rhombohedral MoV₂TaC₄ (R3m) by SOGGA11 → volume 10.1 Å³/atom
C4SiGe5 (Cm) by GFN1-xTB (tight binding) (remark: without LO-TO splitting) → top optical phonon 975 cm-1